Compound & System & Functional & Remark & Result \\
\hline
amorphous 2:1:3 indium-gallium-zinc oxide & Zn atom (bonded to 4 O; 3.72 Å from the defect) at an O vacancy holding one H (charge +1; as H on metal; the missing O was bonded to 2 In and 2 Zn; nearest metals Zn at 2.0 Å, In at 2.1 Å, In at 2.4 Å, Zn at 2.5 Å and Zn at 3.5 Å) & HSE06 on r2SCAN geometries & such values missed their lab check; a learned potential made the glass & ⁶⁷Zn quadrupole coupling C_Q (eQV_zz/h) 19.6 MHz \\
m-hafnium oxide & Sr substituting for Hf paired with S substituting for O, charge 0, on the O site with 3 Hf at 2.04 to 2.14 Å & r²SCAN & - & Bader effective charge of an individual O atom at a distance of 3.8 Å from the defect center -1.33 e; Bader effective charge of an individual O atom at a distance of 4.3 Å from the defect center -1.35 e; Bader effective charge of an individual O atom at a distance of 4.8 Å from the defect center -1.33 e \\
decomposition of surface-bound MoOCl$_3$ to surface-bound MoCl$_3$ and O on Mo(110) with 14.3 coadsorbed Al atoms per nm² & 1.12 nm² cell & harmonic transition-state theory on optB88-vdW//rev-vdW-DF2 & the same calculation in rev-vdW-DF2 missed its lab check on clean surfaces' barriers; may be too fast, as any rise to the separated fragments isn't counted; further bonds break past the saddle & common logarithm of the reaction probability per molecule striking the surface from the gas at 300 °C 0.0 \\
reaction SiCH3* + H* → CH4* + Si* on Si-terminated tetragonal MoSi2(112) precovered with 14.5 O per nm² & 1.24 nm² cell & optB88-vdW//rev-vdW-DF2 & not checked against measurements; the surface itself rearranges; the layer rearranges into a higher form than its reference, and a lower one may exist; the layer has a lower arrangement that the search missed; may include a further rebuilding of the surface & ΔE$_{rxn}$ (species adsorbed separately) 0.21 eV \\